formula & symmetry & functional & calculated E$_{g}$ [eV] \\
\hline
KSrSiO$_{3}$F & P-6m2 & B3LYP & 4.85 \\